First-principles data

| Compound | System | Functional | Remark | Result |
|---|---|---|---|---|
| a-InGaO (In:Ga = 2:1) | In atom (bonded to 5 O; 3.89 Å from the defect) at an O vacancy (charge +2; the missing O was bonded to 2 In and 1 Ga; nearest metals Ga at 2.0 Å, In at 2.2 Å, In at 2.6 Å, In at 3.0 Å and Ga at 3.4 Å) | LAK on r²SCAN geometries | such values missed their lab check, which had only other elements; a learned potential made the glass | quadrupole coupling constant C_Q of ¹¹⁵In -146 MHz |
| a-InZnO (In:Zn = 2:1) | In atom (neighbours O at 2.13, 2.16, 2.18, 2.21 and 2.61 Å; H at 1.81 Å; nearest metal In at 3.24 Å; 1.81 Å from the defect) at interstitial H (charge -1; as H on metal; nearest metals In at 1.8 Å, In at 1.9 Å, In at 3.0 Å, In at 3.4 Å and Zn at 3.7 Å) | DFT-r2SCAN | such values missed their lab check, which had only other elements; a learned potential made the glass; usually not the lowest form at this charge; includes a lasting rearrangement of the glass | quadrupole coupling constant C_Q of ¹¹⁵In 210 MHz; EFG tensor asymmetry 0.85 |
| a-InZnO (In:Zn = 5:1) | In atom (bonded to 6 O at 2.11 to 2.42 Å), pristine, quenched model 4 | HSE06 on r²SCAN geometries | such values missed their lab check, which had only other elements; a learned potential made the glass | quadrupole coupling constant C_Q of ¹¹⁵In 187 MHz |
| amorphous InGaZnO_x (In/Ga/Zn molar ratio 3/2/1) | In atom (bonded to 5 O; 3.57 Å from the defect) at interstitial H (charge -1; as a hydroxyl; nearest metals Zn at 2.2 Å, Zn at 2.4 Å, Zn at 2.5 Å, In at 3.0 Å and In at 3.1 Å) | LAK on r²SCAN geometries | such values missed their lab check, which had only other elements; a learned potential made the glass; the structure isn't a minimum in HSE06; it may ionize in a larger cell; metals trap two of the electrons, and in HSE06 such forms are almost never as stable as charge +1 | quadrupole coupling constant C_Q of ¹¹⁵In -115 MHz |
| a-InZnO (In:Zn = 1:1) | In atom (bonded to 6 O at 2.10 to 2.34 Å), pristine, quenched model 6 | DFT-r2SCAN | such values missed their lab check, which had only other elements; a learned potential made the glass | quadrupole coupling constant C_Q of ¹¹⁵In -266 MHz; EFG tensor asymmetry 0.66 |